DFT results

| Compound | Symmetry | Functional | Result |
|---|---|---|---|
| K2Cr2PuS6 | C2/m | r2SCAN | site moments (Cr) 2.77 μB; site moments (Pu) 4.24 μB |
| LaMg14Al | Amm2 | r2SCAN | theoretical band gap 0.00 eV |
| Mg3PdGa12 | P4/mmm | r2SCAN | electrons per atom (filled shells, Pd 4d) 9.3; band centre from the Fermi level (filled shells, Pd 4d) -3.42 eV; electrons per atom (filled shells, Ga 4s) 1.3; band centre from the Fermi level (filled shells, Ga 4s) -5.73 eV; electrons per atom (filled shells, Ga 4p) 2.1; band centre from the Fermi level (filled shells, Ga 4p) -4.11 eV |
| AcMo(PO4)2 | P-3 | r2SCAN+U | other spins edge below the valence band top 1.60 eV; other spins edge above the conduction band bottom 0.32 eV |
| La2Pd6GaB | Pmmn | r2SCAN | formation energy -0.76 eV/atom |
| CsLaPdO3 | C2/m | r2SCAN | mean Bader charge (Cs) 0.80 e; mean Bader charge (La) 2.10 e; mean Bader charge (Pd) 0.75 e; mean Bader charge (O) -1.22 e |
| ZrPtGa2 | Cmcm | r2SCAN | elastic constant (C11) 250 GPa; elastic constant (C12) 109 GPa; elastic constant (C13) 135 GPa; elastic constant (C22) 277 GPa; elastic constant (C23) 93.6 GPa; elastic constant (C33) 207 GPa |
| Yb2Co(SO4)2(TeO3)2 | P-1 | r2SCAN+U | electron effective mass 34.00 m_e |